{"formula": "SrCa2O3", "sg": "P-3m1, no. 164", "case": "neutral V_O", "xc": "r2SCAN with the RPA's correction", "RPA-corrected E_f(VX) for the most electronegative element X [eV]": 7.24}
{"formula": "HfNb5C6", "sg": "C2/m, no. 12", "case": "neutral V_C", "xc": "r2SCAN with the RPA's correction", "RPA-corrected E_f(VX) for the most electronegative element X [eV]": 0.34}
{"formula": "GeSi7", "sg": "P-43m", "case": "neutral Ge vacancy", "xc": "r2SCAN with the RPA's correction", "RPA-corrected E_f(VX) for the most electronegative element X [eV]": 4.16}